{"compound": "rocksalt-structured GaN with 16.7% of its cation sites taken by Zn and 16.7% by Ge", "system": "relaxed lattice parameters and positions (zero stress), one Ga32Zn8Ge8N48 SQS, no configurational averaging", "method": "r2SCAN+rVV10", "mean net Bader charge of Ga [e]": 1.75, "mean net Bader charge of Ge [e]": 2.12, "mean net Bader charge of Zn [e]": 1.22, "mean net Bader charge of N [e]": -1.73}